Within r2SCAN, an O atom (bonded to 4 In; 3.77 Å from the defect) at an O vacancy holding two H (charge 0; as two H on metals; the missing O was bonded to 2 In and 2 Zn; nearest metals Zn at 2.1 Å, In at 2.3 Å, In at 2.5 Å, In at 3.0 Å and Zn at 3.3 Å) in a-InZnO (In:Zn = 2:1) (remark: such values missed their lab check; a learned potential made the glass; includes a lasting rearrangement of the glass) is found to have a quadrupole coupling C_Q of ¹⁷O of -1.93 MHz and a field-gradient asymmetry η of 0.62.